Simulation summary

When a (110) slab of VIr$_{2}$Zn intermetallic [P4/mmm, tetragonal] (5.9 Å thick) is calculated with GGA-PBEsol, the electron work function is 4.98 eV.